According to r²SCAN, CsTl₂I₃ in #164 has a lowest optical phonon frequency at Γ (imaginary shown as negative) of 27.60 cm^-1.
According to PBEsol, Mg2Cd5Se7 in R3m has a lowest optical phonon frequency at Γ (imaginary shown as negative) of 18.74 cm^-1.
According to HSE06, Na₂BaSnCl₆ in #146 (on the lattice of Na2SrSnCl6) has a lowest optical phonon frequency at Γ (imaginary shown as negative) of 61.45 cm^-1.
According to rVV10, antimonselite (Sb₂Se₃) (-3% biaxial strain in the (010) plane, other dimensions held) has a lowest optical phonon frequency at Γ (imaginary shown as negative) of 18.80 cm^-1.
At the BEEF-vdW level, TiTaCSe2 in P3m1 shows a lowest optical phonon frequency at Γ (imaginary shown as negative) of 94.47 cm^-1.
According to PBEsol, GaAl₃N₃P in #38 has a lowest optical phonon frequency at Γ (imaginary shown as negative) of 98.18 cm^-1.
At the SevenNet-0 (machine-learned potential) level, MgHgS2 in R-3m shows a lowest optical phonon frequency at Γ (imaginary shown as negative) of 76.05 cm^-1.
According to HSE06, NaRuF₆ in #148 (remark: doubtful: it relaxed to a cell whose proportions differ from the given one's by over 8%) has a lowest optical phonon frequency at Γ (imaginary shown as negative) of 27.07 cm^-1.
According to r2SCAN+D3(BJ), TaTiMoS₆ in #156 has a lowest optical phonon frequency at Γ (imaginary shown as negative) of 22.37 cm^-1.
According to HSE06, AlGaTe₃ in #9 (+2% biaxial strain in the (100) plane, other dimensions held) has a lowest optical phonon frequency at Γ (imaginary shown as negative) of 36.43 cm^-1.
According to r²SCAN, Mg₃SnO in #221 has a lowest optical phonon frequency at Γ (imaginary shown as negative) of 160.2 cm^-1.
According to PBEsol, Al₅Sb₃As₂ in #8 (+1.5% biaxial strain in the (001) plane) has a lowest optical phonon frequency at Γ (imaginary shown as negative) of 58.31 cm^-1.
At the HSE06 level, Sr₂PdH₄ in #139 shows a lowest optical phonon frequency at Γ (imaginary shown as negative) of 89.20 cm^-1.
According to MACE-MPA-0+D3(BJ) (machine-learned potential), Ga₃AlAs₂Sb₂ in #25 has a lowest optical phonon frequency at Γ (imaginary shown as negative) of 53.17 cm^-1.
At the PBEsol level, SiAs in #107 (on the lattice of GeAs) shows a lowest optical phonon frequency at Γ (imaginary shown as negative) of 179.0 cm^-1, a phonon resistivity ρph perpendicular to c at T = 300 K of 6.652 uOhm cm, a c-axis resistivity due to electron-phonon scattering at 300 K of 44.65 uOhm cm, a dimensionless electron–phonon coupling λel-ph of 0.435 and an electronic MFP λe (T = 300 K) of 12.87 nm.
At the CHGNet 0.3.0 (machine-learned potential) level, GeCu₂O₄ in #70 (-1% biaxial strain in the (110) plane) shows a lowest optical phonon frequency at Γ (imaginary shown as negative) of 82.35 cm^-1.